DD-PBE0 on HSE06 geometries run on monoclinic hafnium oxide in P21/c, Li_i–Sc_Hf complex, charge +1, spin 1/2, about C1 symmetry, nucleus: O with 1 Li at 2.14 Å, 1 Sc at 2.19 Å and 2 Hf at 2.21 to 2.27 Å, with the most spin finished: isotropic ¹⁷O hyperfine coupling a = -43.2 MHz, axial ¹⁷O hyperfine coupling b (A∥ = a + 2b) = -118 MHz, quadrupole coupling eQVzz/h of ¹⁷O = -13.7 MHz, net spin on the atom (in its Voronoi cell) = 0.781 electrons